First-principles data

1. bare Ru(0001), HfCl4 adsorbed on a full inhibitor layer of acetylacetone (enol) (bound by Hacac → C5H7O2* + ½ H2; 2.5 per nm²), less one molecule per cell,, 1.57 nm² cell: r2SCAN+rVV10 shortest distance from the molecule's Cl to the surface's Ru 2.47 Å, shortest distance from the molecule's Hf to an inhibitor's O 2.09 Å, height of the precursor's Hf above the undisturbed layer's top heavy atom 1.2 Å, net Bader charge of the adsorbed molecule -0.05 e